LDA predicts that a neutral S vacancy (site 2 of 3) in CdZn5S3Se3 (R3) (24-atom cell, from the pure elements) has a formation energy of 4.08 eV. rVV10 predicts that a neutral Mo antisite on the Te site (Mo_Te) (site 3 of 4) in orthorhombic molybdenum vanadium telluride Mo3VTe8 (Imm2) (supercell size: 24 atoms, reference: pure elements) has a formation energy of 3.82 eV. HSE06 gives neutral H in an interstitial position (H_i) in orthorhombic tin oxide SnO2 (Pnma) (48-atom host supercell, O-rich regime) (remark: doubtful: it includes the strain energy of another functional's geometry) a formation energy of -0.02 eV. rMS-RPBEl predicts that the neutral Ca self-interstitial (Ca_i) in tetragonal Ca-Ti-Ir compound CaTi2Ir3 (P4/mmm) (supercell size: 54 atoms, reference: pure elements) (remark: doubtful: it includes the strain energy of another functional's geometry) has a formation energy of 6.57 eV. PBEsol predicts that the neutral Co vacancy (VCo) in orthorhombic Co-Ni compound CoNi2 (Immm) (27-atom host supercell, Ni-rich regime) has a formation energy of 1.96 eV. PET-OMAD-S (machine-learned potential) predicts that a neutral Sb antisite on the Y site (SbY) in tetragonal CSb2Sc2Y2 (I4/mmm) (supercell size: 35 atoms, reference: pure elements) has a formation energy of 2.90 eV. PBEsol predicts that a neutral Pt antisite on the Pd site (PtPd) (site 3 of 4) in tetragonal Nb-Pt-Pd compound Nb2PtPd9 (P4/mmm) (supercell size: 24 atoms, reference: pure elements) has a formation energy of -0.33 eV. r2SCAN+SOC predicts that the neutral Mo vacancy (VMo) (14-fold site) in monoclinic Zr-Ta-Mo compound ZrTa5Mo6 (C2/m) (supercell size: 24 atoms, reference: pure elements) (remark: doubtful: it includes the strain energy of another functional's geometry) has a formation energy of 2.89 eV. HSE06 gives a neutral Ni vacancy in Mg2Ni3As (R-3m) (24-atom cell, from the pure elements) (remark: doubtful: it includes the strain energy of another functional's geometry) a formation energy of 1.05 eV. PBEsol predicts that the neutral K vacancy (VK) in tetragonal Cl2F2KTi (P4/mmm) (supercell size: 24 atoms, reference: pure elements) has a formation energy of 2.33 eV. PBEsol predicts that the neutral As vacancy (VAs) (site 8 of 8) in monoclinic indium gallium aluminum arsenide In3GaAl4As8 (Pm) (supercell size: 32 atoms, reference: pure elements) has a formation energy of 2.74 eV. BLYP gives the neutral Si vacancy (VSi) (next to 1 Hf, 4 Mo and 5 Si) in orthorhombic hafnium tungsten molybdenum silicide HfWMo2Si8 (Cmmm) (supercell size: 24 atoms, reference: pure elements) (remark: doubtful: it includes the strain energy of another functional's geometry) a formation energy of 1.37 eV. HSE06 predicts that neutral B in an interstitial position (B_i) in tetragonal Co-Ga compound CoGa5 (I4/mcm) (24-atom host supercell, Co-rich regime) (remark: doubtful: it includes the strain energy of another functional's geometry) has a formation energy of 1.52 eV. r2SCAN predicts that the neutral Te vacancy (VTe) in orthorhombic La2NTe (Cccm) (supercell size: 32 atoms, reference: pure elements) has a formation energy of 3.77 eV. PBEsol gives a neutral Te antisite on the S site (TeS) in trigonal GeIn2STe2 (P3m1) (supercell size: 24 atoms, reference: pure elements) a formation energy of 0.42 eV. SevenNet-l3i5 (machine-learned potential) gives the neutral Al vacancy (VAl) in cubic U-Al compound UAl3 (Pm-3m) (32-atom host supercell, U-rich regime) a formation energy of 1.95 eV. LDA gives a neutral Mo interstitial in WMoS3Se (Cm) (36-atom cell, from the pure elements) (remark: doubtful: it includes the strain energy of another functional's geometry) a formation energy of 3.49 eV. PET-OMat-S (machine-learned potential) gives the neutral Ti vacancy (VTi) (6-fold site) in trigonal titanium gold arsenide Ti6AuAs2 (P31m) (supercell size: 27 atoms, reference: pure elements) a formation energy of 0.78 eV. PBEsol gives the neutral Ni self-interstitial (Ni_i) in tetragonal francium potassium nickel fluoride Fr2KNiF6 (I4/mmm) (supercell size: 30 atoms, reference: pure elements) a formation energy of 1.19 eV. LDA gives the neutral O vacancy (VO) in monoclinic C3O2Zr6 (C2/m) (supercell size: 33 atoms, reference: pure elements) (remark: doubtful: it includes the strain energy of another functional's geometry) a formation energy of 6.10 eV. r2SCAN+rVV10+SOC gives a neutral S vacancy in Pb2STe (P-1) (32-atom cell, from the pure elements) (remark: doubtful: it includes the strain energy of another functional's geometry) a formation energy of 2.03 eV. r2SCAN+rVV10 predicts that neutral H in an interstitial position (H_i) in orthorhombic CaCoOS (Cmc2_1) (supercell size: 32 atoms, reference: pure elements) (remark: doubtful: it includes the strain energy of another functional's geometry) has a formation energy of 0.79 eV. r2SCAN+rVV10+SOC predicts that a neutral Sc antisite on the In site (ScIn) (site 1 of 2) in monoclinic scandium indium gallium nitride ScInGaN3 (C2) (supercell size: 36 atoms, reference: pure elements) (remark: doubtful: it includes the strain energy of another functional's geometry) has a formation energy of -4.41 eV. r2SCAN+D3(BJ) predicts that a neutral Ir antisite on the Zn site (IrZn) in tetragonal Ca-Ir-Zn-Ga compound Ca2Ir4ZnGa3 (P-4m2) (supercell size: 40 atoms, reference: pure elements) has a formation energy of 1.28 eV. PET-OMat-S (machine-learned potential) predicts that a neutral Ag antisite on the Au site (AgAu) (next to 8 Ag and 4 Au) in tetragonal Au-Ag compound Au3Ag2 (I4/mmm) (25-atom host supercell, Ag-rich regime) has a formation energy of -0.05 eV. r2SCAN predicts that the neutral Cs vacancy (VCs) (next to 1 As) in rhombohedral AsCs4I (R-3m) (supercell size: 24 atoms, reference: pure elements) has a formation energy of 1.04 eV. MS-PBEl predicts that a neutral Sn interstitial in Sn2GeS3Se3 (P3m1) (36-atom cell, from the pure elements) (remark: doubtful: it includes the strain energy of another functional's geometry) has a formation energy of 0.27 eV. r2SCAN+rVV10 predicts that the neutral Ge vacancy (VGe) (site 5 of 7) in orthorhombic CGe7 (Imm2) (32-atom host supercell, C-rich regime) has a formation energy of 2.71 eV. WC gives a neutral S antisite on the Au site (SAu) in monoclinic AuNaO8S2 (P2_1/c) (supercell size: 48 atoms, reference: pure elements) (remark: doubtful: it includes the strain energy of another functional's geometry) a formation energy of 0.46 eV. PET-OMat-S (machine-learned potential) predicts that a neutral As vacancy (site 2 of 2) in Ga4NAs3 (Amm2) (32-atom cell, from the pure elements) has a formation energy of 1.61 eV. HSE06 gives the neutral Se vacancy (VSe) in tetragonal MgSSe2Zn2 (I-4m2) (supercell size: 54 atoms, reference: pure elements) a formation energy of 4.10 eV. r2SCAN predicts that the neutral S vacancy (VS) in cattierite (CoS2) (24-atom host supercell, Co-rich regime) has a formation energy of 0.95 eV.